DFT results

DFT (r2SCAN) gives an O atom (neighbours Ga at 1.83 Å (which has 3 O), Zn at 1.94 Å (4 O), Ga at 1.99 Å (5 O); 5.79 Å from the defect) at an O vacancy holding one H (charge 0; as H on metal; the missing O was bonded to 2 Ga and 1 Zn; nearest metals Zn at 1.9 Å, Ga at 1.9 Å, Ga at 2.3 Å, Zn at 3.3 Å and Ga at 3.3 Å) in amorphous Ga-Zn oxide (Ga:Zn = 1:1) (remark: not checked against measurements; a learned potential made the glass; this form is never the stable one in HSE06) a ¹⁷O isotropic hyperfine coupling constant of -32.1 MHz, a smallest-magnitude ¹⁷O A-tensor principal component of -14.6 MHz, an oxygen-17 principal hyperfine parameter A of intermediate magnitude of -14.9 MHz and a principal ¹⁷O hyperfine coupling constant of largest magnitude of -67.0 MHz.

rev-vdW-DF2 gives HCHO(ads) → CH2(ads) + O(ads) on IrAl(110) with mixed Al/Ir termination (remark: this method missed its lab check) a forward activation barrier from the adsorbed reactant of 0.46 eV and an apparent activation barrier, referenced to the gas-phase reactant of -0.90 eV.

rev-vdW-DF2 predicts that the reaction AlF* + H* → Al* + HF* on Rh(211) (remark: this method missed its lab check) has an E_act vs. separately adsorbed reactants of 1.88 eV.

optB88-vdW//r2SCAN+rVV10 gives the reaction O-H* + Mo(cht)(CO)3 → O-Mo(CO)3(cht·H)* (Mo(cht)(CO)3 = tricarbonyl(cycloheptatriene)molybdenum) at a full inhibitor layer of bis(dimethylamino)dimethylsilane (bound by SiMe2(NMe2)2 + H* → SiC4H12N* + C2H7N; 2.1 per nm²), less one molecule per cell, on amorphous SiO2 surface with an OH density of 4.1 nm⁻² (1.45 nm² cell) (remark: not checked against measurements; one patch of a glass that a learned potential made; the reference layer relaxed to a lower form; the slab has a lower form) a final-state energy with products adsorbed, relative to reactants at infinite separation of -0.47 eV.